Simulation summary

zinc lanthanum manganese oxide ZnLa₂MnO₆ (R3̄, #148) by PBEsol -> crystal density 7.090 g/cm³, average distance from each atom to its closest neighbor 2.007 angstrom, unit-cell parameter a 5.525 angstrom, cell parameter along the c axis 13.13 angstrom, mean Zn-site bond distance (CN = 6) 2.049 angstrom
yttrium gallium aluminum nitride YGa₂AlN₄ (C2/m, #12) by r2SCAN -> crystal density 5.944 g/cm³, average distance from each atom to its closest neighbor 2.065 angstrom, unit-cell parameter a 10.02 angstrom, unit cell dimension b 3.068 angstrom, cell parameter along the c axis 5.705 angstrom, angle β between the conventional lattice vectors a and c 97.23 degrees
CoNi₂Zn intermetallic (P4/mmm, #123) by PBEsol -> crystal density 9.131 g/cm³, average distance from each atom to its closest neighbor 2.489 angstrom, unit-cell parameter a 3.547 angstrom, cell parameter along the c axis 3.494 angstrom, mean Zn-site bond distance (CN = 12) 2.496 angstrom
Na₂MgSiS₄ (I4̄2m, #121) by PBEsol -> crystal density 2.391 g/cm³, average distance from each atom to its closest neighbor 2.389 angstrom, unit-cell parameter a 7.112 angstrom, cell parameter along the c axis 6.223 angstrom, mean Si-site bond distance (CN = 4) 2.147 angstrom
α′-Ag3In (Pm-3m), +2.4% uniaxial strain along [110] by r2SCAN -> crystal density 9.855 g/cm³, average distance from each atom to its closest neighbor 2.951 angstrom, shortest Ag–neighbor distance in the first coordination shell 2.951 angstrom, maximum first-shell Ag–neighbour separation r_max 3.033 angstrom, average transverse strain -0.875 %
Cu₂In₃Au₂ intermetallic (C2/m, #12) by r2SCAN -> crystal density 11.13 g/cm³, average distance from each atom to its closest neighbor 2.694 angstrom, unit-cell parameter a 12.82 angstrom, unit cell dimension b 3.043 angstrom, cell parameter along the c axis 6.616 angstrom, angle β between the conventional lattice vectors a and c 90.60 degrees
Ti₇In₄ intermetallic (R3̄m, #166) by PBEsol -> crystal density 6.443 g/cm³, average distance from each atom to its closest neighbor 2.780 angstrom, unit-cell parameter a 5.645 angstrom, cell parameter along the c axis 22.26 angstrom, In-site bond distance averaged over the first neighbor shell 2.859 angstrom
Cs₂KHTe₂O₈ (C2/m, #12) by HSE06 -> crystal density 3.877 g/cm³, average distance from each atom to its closest neighbor 1.921 angstrom, unit-cell parameter a 11.58 angstrom, unit cell dimension b 6.461 angstrom, cell parameter along the c axis 8.926 angstrom, angle β between the conventional lattice vectors a and c 117.9 degrees
magnesium gold antimonide MgAu₄Sb₂ (P4₂/mnm, #136) by PBEsol -> crystal density 11.74 g/cm³, average distance from each atom to its closest neighbor 2.717 angstrom, unit-cell parameter a 7.776 angstrom, cell parameter along the c axis 4.939 angstrom, mean Sb-site bond distance (CN = 7) 2.921 angstrom
ZrNH (P4₂22, #93) by r2SCAN -> crystal density 5.273 g/cm³, average distance from each atom to its closest neighbor 2.173 angstrom, unit-cell parameter a 5.136 angstrom, cell parameter along the c axis 5.074 angstrom
Ti3Al4 (I4/mmm) by r2SCAN -> crystal density 3.699 g/cm³, average distance from each atom to its closest neighbor 2.764 angstrom, unit-cell parameter a 2.970 angstrom, cell parameter along the c axis 25.61 angstrom, Al-site bond distance averaged over the first neighbor shell 2.881 angstrom
Zr4ZnCdC2 (P-6m2) by r2SCAN -> crystal density 6.630 g/cm³, average distance from each atom to its closest neighbor 2.499 angstrom, unit-cell parameter a 3.324 angstrom, cell parameter along the c axis 14.84 angstrom, mean Zn-site bond distance (CN = 12) 3.166 angstrom
Hf₃Nb₃Ge₂Si (P6̄2m, #189) by r2SCAN -> crystal density 10.14 g/cm³, average distance from each atom to its closest neighbor 2.693 angstrom, unit-cell parameter a 7.139 angstrom, cell parameter along the c axis 3.662 angstrom, mean Hf-site bond distance (CN = 12) 2.961 angstrom
Hf₃Sn₂Se₇Te₃ (P3m1, #156) by r²SCAN+D3(BJ) -> crystal density 6.919 g/cm³, average distance from each atom to its closest neighbor 2.729 angstrom, unit-cell parameter a 3.842 angstrom, cell parameter along the c axis 32.07 angstrom, mean Sn-site bond distance (CN = 6) 2.764 angstrom
Cu₂CdSnSe₃Te (Ama2, #40) by r2SCAN -> crystal density 5.772 g/cm³, average distance from each atom to its closest neighbor 2.494 angstrom, unit-cell parameter a 8.414 angstrom, unit cell dimension b 8.431 angstrom, cell parameter along the c axis 11.72 angstrom
Cs₂La₂TeSe₃ (P3m1, #156) by PBEsol -> crystal density 5.178 g/cm³, average distance from each atom to its closest neighbor 3.184 angstrom, unit-cell parameter a 4.483 angstrom, cell parameter along the c axis 16.73 angstrom, mean Te-site bond distance (CN = 3) 3.189 angstrom